The recoil ejection of NH from the surface of a-Si3N4 with F and NH after structural rearrangement (NH with 2 N-Si bonds to the surface given a translational kick straight out along the normal, its N starting 0.68 Å under the highest atom, in a 1.16 nm² cell at 0 K) was studied in r2SCAN+rVV10 on r2SCAN geometries (remark: not checked against measurements; a learned potential made the glass), where its E_removal (neutral NH to infinite separation, unrelaxed) equals 6.95 eV.
SiHMe3 adsorbed on hydroxylated monoclinic HfO2(-111), with 2.3 terminal OH and 2.3 bridging OH per nm² (non-dissociative adsorption, θ = 0.76 nm⁻²) was studied in r2SCAN+rVV10, where its minimum H-Hf distance between adsorbate H and surface Hf equals 2.17 Å, its largest Δr(Si–H) upon adsorption equals 0.025 Å and its largest Δr(Si–C) upon adsorption equals -0.012 Å.
Hf solute atom at an Ti lattice site near the I2 SF on (0001) of titanium (P6_3/mmc) was studied in PBEsol on r2SCAN geometries (remark: not checked against measurements), where its segregation energy at the site closest to the fault plane (negative = bound) equals -0.045 eV.
Within PBE0-D3(BJ), gaseous [Al(vinyl)Cl2]2 is found to have an Al-L bond length (L bound through C) of 1.918 Å, a minimum Al-Cl distance from the central atom to a ligand of 2.096 Å, a longest Al–Cl distance from central atom to ligand of 2.284 Å, an intrinsic atomic orbital (IAO) charge of the central Al atom of 0.96 e, a net Bader charge on the Al center of 2.38 e and an internuclear distance between the central atoms of 3.212 Å.
Within DD-PBE0 on HSE06 geometries, aluminum-site zirconium in α-aluminum oxide (charge 0, spin 1/2, about C1 symmetry, nucleus: O with 3 Al at 1.80 to 1.95 Å and 1 Zr at 2.07 Å, 2.07 Å from the atom with the most spin) is found to have an a_iso(¹⁷O) of -1.39 MHz, a ¹⁷O anisotropic hfi parameter (A∥ − a)/2 of -6.27 MHz, a nuclear quadrupole coupling constant of ¹⁷O of 2.31 MHz and a Voronoi atomic spin population ρ of 0.067 electrons.
Within r2SCAN on r2SCAN+rVV10 geometries, the reaction Si-H + NH3 → Si-NH2 + H2 of one molecule with one Si-H bond in Si44N62H26 model of a-SiN:H with 20% hydrogen content (on average for 3 bonds taken as representative) (remark: barely checked against measurements; the glass is a bond-switching model; probably about 0.2 eV too low, to judge by coupled cluster on molecules) is found to have a barrier to reaction from the molecule's energetically most favourable state beside the bond of 2.24 eV.
Within ωB97X-D3(BJ), gaseous TaF5(CO)⁻ (doublet, anion of: carbonylpentafluorotantalum) is found to have a largest ∠F–Ta–F of 170 °.
an O vacancy with added 2 F near the interface of amorphous HfO2 on amorphous InGa3Zn2O8 (1.0 Å into the amorphous HfO2 from interface 1) was studied in HISS (remark: one site in one model; the same calculation in HSE06 missed its lab check), where its (+2/0) charge transition level above the VBM of amorphous InGa3Zn2O8 equals 1.45 eV.